DFT results

* BeCa2P2 (Ibam, no. 72): DD-r2SCANH calculated band gap 1.70 eV